AlCrO3 [P63/mmc, #194] by hybrid DFT (HSE06) => calculated minimum vertical gap between the valence and conduction bands 5.16 eV, D_calc 4.46 g/cm³